LiHgCO3 [P-1]; HSE06; total magnetic moment per atom 0.00 μB/atom
orthorhombic Hg4ScF5 [Cmmm]; rev-vdW-DF2; volume 19.4 Å3/atom